First-principles data

formula  space group  case  method  remark  result
YSc8  I4/mmm  (110) surface, 6.9 Å film  DFT-HSE06  -  calculated band gap 0.00 eV
Ni6FeMn  P4/mmm, tetragonal  -  DFT-PBEsol  -  lattice constant a 3.500 Å; lattice constant c 7.002 Å
CuSrO6I  P312, trigonal  (11-20) surface plane, 7.7 Å thick film  DFT-PBEsol  -  work function 6.27 eV
PbSn3Ru2  Fmm2, orthorhombic  -  DFT-r2SCAN  -  volume 20.1 Å³/atom
Sr2CuO2Cl2 (SCOC)  I4/mmm, tetragonal  -  DFT-r2SCAN  -  density of states within about 0.4 eV of the Fermi level 0.125 states/eV per atom
Ti5Ru4Rh  P4/mmm  (110) surface, 6.5 Å film  HSE12  doubtful: it includes the strain energy of another functional's geometry  surface energy 2.86 J/m2
PtNiCoSi3  Pm, monoclinic  -  DFT-PBEsol  -  energy of formation -0.60 eV/atom
MgSr2H6  P-3m1, trigonal  -  WC  doubtful: it includes the strain energy of another functional's geometry  energy of formation -0.59 eV/atom